First-principles data

HSE run on TiMoSi in Ima2 finished: density of states within about 0.2 eV of the Fermi level = 0.455 states/eV per atom
GGA-PBEsol run on CuZnPtHf in I4̄m2 finished: calculated band gap = 0.00 eV
r²SCAN+SOC run on MoPt2 in Immm, +1.6% biaxial strain in the (100) plane, other dimensions held finished: density of states within about 0.2 eV of the Fermi level = 0.629 states/eV per atom, mean Fermi velocity = 4.897 10⁵ m/s, energy relative to the unstrained cell = 16.14 meV/atom, mean in-plane stress, positive in tension = 10.21 GPa
r²SCAN+SOC run on VNb4 in R-3m finished: volume = 17.1 Å³/atom
HSE run on Ga4AlInN4SbP in Cm finished: formation energy = -0.15 eV/atom
r²SCAN run on WHfS₂Te₂ in P3m1 (remark: doubtful: it includes the strain energy of another functional's geometry) finished: formation energy = -0.74 eV/atom
r²SCAN run on SnSiGe2 in P-4m2 finished: lattice constant a = 4.111 Å, lattice constant c = 5.856 Å, density = 4.900 g/cm³, mean distance to the nearest neighbour = 2.485 Å, shortest distance from Ge to its first shell of neighbours = 2.444 Å, longest distance from Ge to its first shell of neighbours = 2.609 Å
MACE-MPA-0 (machine-learned potential) run on AlHg₂CuSe₄ in I4̄2m finished: lowest optical phonon at the zone centre (negative if imaginary) = 28.64 cm⁻¹
r²SCAN run on ZnInAlO4 in Imma (remark: without LO-TO splitting) finished: highest zone-center phonon frequency = 670 cm-1
SevenNet-0 (machine-learned potential) run on InAgNi in Imma finished: bulk modulus = 83 GPa
LAK run on Sn₄Te₃Se in C2 finished: calculated band gap = 0.00 eV
PET-OMAD-S (machine-learned potential) run on B₃As₂N in Cmc2₁ finished: formation energy = -0.16 eV/atom
rVV10 run on WSeTe in C2/m, -2% isotropic strain within the (100) plane finished: volume = 24.1 Å³/atom
r²SCAN+rVV10 run on WZrS₂Te₂ in P3m1 finished: lowest optical phonon at the zone centre (negative if imaginary) = 21.66 cm⁻¹
GGA-PBEsol run on Mg3ZnSe4 in R-3m (remark: doubtful) finished: static dielectric constant = 26.4
r²SCAN run on MgCN2 in P63/mmc, +4.5% shear strain between [1-100] and [0001] (remark: without LO-TO splitting) finished: highest zone-center phonon frequency = 2285 cm-1